First-principles data

At the LAK with a full core hole on r²SCAN geometries level, an O atom (neighbours Zn at 1.93 Å (which has 4 O), Zn at 2.01 Å (4 O), In at 2.17 Å (5 O), In at 2.43 Å (5 O)) in a-InGaZnO$_4$ at a low density of 5.53 g/cm³ (defect-free, melt-quenched sample 1, broadened by 1 eV, energy scale aligned to the experimental peak of ZnO) (remark: such values missed their lab check; a learned potential made the glass) shows an O K-edge absorption threshold (taken at a cross-section of 0.25 Mb) of 531.48 eV, an absorption-weighted mean photon energy ⟨E⟩ at the O K edge from 528 to 548 eV of 538.07 eV, an O K-edge NEXAFS peak position (1st of 2) of 534.2 eV and an energy of the 2nd of 2 peaks in the O K-edge XANES of 540.0 eV.